{"compound": "cubic Cu1 Ta1 W2", "space_group": "#225", "method": "r2SCAN", "Fermi-surface average of vF [10⁵ m/s]": 2.461}